Simulation summary

TlCuBrI (space group P3m1) | WC (remark: without LO-TO splitting) | highest-frequency Γ mode without LO–TO splitting 163 cm-1
NaNCO (space group R3m), at 4 GPa | LDA (remark: without LO-TO splitting) | highest-frequency Γ mode without LO–TO splitting 2327 cm-1
Ta8W (space group I4/mmm) | EAM (force field) (remark: without LO-TO splitting) | highest-frequency Γ mode without LO–TO splitting 160 cm-1
W8SiC3 (space group R-3m) | SevenNet-l3i5 (machine-learned potential) (remark: without LO-TO splitting) | highest-frequency Γ mode without LO–TO splitting 681 cm-1